DFT results

BiH2O4Y (Pm) / MACE-MPA-0 (machine-learned potential) / bulk modulus: 91 GPa
In2Li2S3Se (C2) / PET-MAD-S 1.6 (machine-learned potential) / bulk modulus: 39 GPa
α-CdO4S / r²SCAN+rVV10 / bulk modulus: 80 GPa
HfSSe (P2/m) / PBE+D3(BJ) / bulk modulus: 38 GPa
C5Si4Sn (R3m) / PET-MAD-S 1.6 (machine-learned potential) / bulk modulus: 194 GPa
cadmium nickel sulfide Cd3NiS4 (Amm2) / PET-OMat-S (machine-learned potential) / bulk modulus: 54 GPa
rocksalt BiY / r²SCAN+rVV10 / bulk modulus: 61 GPa
ruthenium cobalt silicide RuCo2Si6 (P-3m1) / PET-OMat-S (machine-learned potential) / bulk modulus: 153 GPa
Ti4CrFe2Cu (R3m) / SevenNet-0 (machine-learned potential) / bulk modulus: 156 GPa
Cd4S3Se (P3m1) / Stillinger-Weber (force field) / bulk modulus: 59 GPa
cubic CMo (Fm-3m) / r2SCAN meta-GGA / bulk modulus: 349 GPa
scandium indium nitride ScInN2 (C2/c) / PET-MAD-S 1.6 (machine-learned potential) / bulk modulus: 193 GPa
fluorite-type CoSi2 (Fm-3m) / MACE-MPA-0 (machine-learned potential) / bulk modulus: 194 GPa [experiment: CoSi2 (Fm-3m): bulk modulus = 158 GPa (298 K, 660 A film on Si(100), from fitted C11 and C12, Brillouin scattering)]
PbSi11 (P3m1), on the lattice of GeSi11 / MACE-MPA-0 (machine-learned potential) / bulk modulus: 98 GPa
TiTaFe2 intermetallic (Fm-3m) / SevenNet-l3i5 (machine-learned potential) / bulk modulus: 204 GPa
hafnium zirconium nitride Hf3Zr2N5 (I4/mmm) / MACE-MPA-0 (machine-learned potential) / bulk modulus: 267 GPa